{"compound": "Pnma MoO3(100) on Pnma La2TiO5(001)", "method": "r2SCAN+rVV10", "work of separation [J/m²]": 0.417, "shortest distance across [Å]": 2.46, "interface dipole [eV]": 1.41}
{"compound": "cubic indium oxide (110)/eulytite-type bismuth germanate (110) heterojunction", "method": "r2SCAN+rVV10 with HSE06 band edges", "valence offset (film less substrate) [eV]": -0.782, "conduction offset (film less substrate) [eV]": -2.76}
{"compound": "cubic nickel monoaluminide (110) on monoclinic hafnium oxide (101̄)", "method": "r2SCAN+rVV10", "remark": "this method failed a lab check: work of separation", "work of separation [J/m²]": 1.50}
{"compound": "Fm-3m CaF2(110) on Fd-3m Ag2MoO4(110)", "method": "r2SCAN+rVV10", "work of separation [J/m²]": 0.667, "shortest distance across [Å]": 2.32, "interface dipole [eV]": -1.11}
{"compound": "D022 NbGa₃(112) on hexagonal aluminum nitride (112̄0)", "method": "r2SCAN+rVV10", "shortest distance across [Å]": 2.11, "interface dipole [eV]": 0.415}
{"compound": "Be₂RuNi₂Tm", "space_group": "#65", "method": "DFT-r2SCAN", "remark": "4f moments left out", "net moment [μB per atom]": 0.0}
{"compound": "Pm-3m Ni3Si(111) on P63/mmc GaS(0001)", "method": "r2SCAN+rVV10", "shortest distance across [Å]": 2.25, "interface dipole [eV]": 0.951}
{"compound": "ZnTe/InAs0.5P0.5 on InAs0.3125P0.6875(110)", "method": "HSE06 with spin–orbit coupling", "remark": "this method failed a lab check: barrier for electrons", "electron barrier from the first layer into the second [eV]": -1.38}
{"compound": "HfZr2O3", "space_group": "P-62c", "method": "DFT-HSE06", "calculated band gap [eV]": 0.0}
{"compound": "niobium carbide (100)/antimonene monolayer junction", "method": "r2SCAN+rVV10 with HSE06 band edges", "remark": "this method failed a lab check: a barrier's change between two contacts, against spectra", "electron barrier [eV]": 0.407, "hole barrier [eV]": 1.06}
{"compound": "Zr₂InSbTe₂", "space_group": "#115", "system": "partner: SrTiO3(001)", "method": "r2SCAN+rVV10", "work of adhesion to SrTiO3(001) by r2SCAN+rVV10 [J/m²]": 0.54, "wetting ratio with SrTiO3(001) by r2SCAN+rVV10": 0.48}
{"compound": "rhombohedral lanthanum aluminate (0001) on indium monoselenide (0001) (P6₃/mmc)", "method": "r2SCAN+rVV10", "work of separation [J/m²]": 0.296, "shortest distance across [Å]": 3.06, "interface dipole [eV]": -0.111}